DFT results

Compound  Theory  E_a for O2 dissociation [eV]  O2 dissociative chemisorption energy [eV]  Surface work function φ prior to O2 adsorption [eV]
O2/Pt(111) (strain ε = +2%, θ_O = 3/8 ML, O distant from the pair)  BEEF-vdW (Quantum ESPRESSO, free layers: 2, k points: 12, layers: 4)  0.39  -0.77  6.17
O2 on a one-atom-thick Pd overlayer on Au(111) in the presence of 1/4 ML of O adatoms  HSE06 (our DFT code)  1.3  -1.11  5.73
O2 on bare Pt_ML/Ir(111)  BEEF-vdW (Quantum ESPRESSO)  0.44  -0.99  5.73
O2 on Ti(0001), with oxygen at 3/4 ML  r2SCAN (VASP)  0.00  -10.51  4.63
O2 on Rh(111) at -2% strain, with oxygen at 3/8 ML, beside the pair  the mean of r2SCAN and BEEF-vdW  0.46  -1.57  6.24
O2 on a one-atom-thick Rh overlayer on Ir(111) in the presence of 1/2 ML of O adatoms  BEEF-vdW (VASP)  0.28  -1.52  6.59
O2 on the aluminum (111) surface at an oxygen coverage of 3/8 monolayer (oxygen placed next to the pair)  BEEF-vdW (Quantum ESPRESSO, free layers: 2, k points: 12, layers: 4)  0.00  -9.78  4.26
O2 on Ru(0001) with 3/4 ML O*  BEEF-vdW (VASP, free layers: 2, k points: 12, layers: 4)  0.43  -2.62  6.69
O2 on W(110) with 1/4 ML O*  the mean of r2SCAN and BEEF-vdW  0.00  -7.75  4.92
O2 on V(110) with 1/2 ML O*  r2SCAN (VASP)  0.00  -8.68  5.29
O2 on a monolayer of Ru on Tc(0001), with oxygen at 1/4 ML  BEEF-vdW (VASP, free layers: 2, k points: 12, layers: 4)  0.00  -3.82  5.27
O2 on a monolayer of Pt on Ru(0001), bare  r2SCAN (VASP, free layers: 2, k points: 12, layers: 4)  0.90  -0.65  5.52
O2 interacting with a clean Nb(110) slab  BEEF-vdW (Quantum ESPRESSO, free layers: 2, k points: 12, layers: 4)  0.00  -9.37  4.69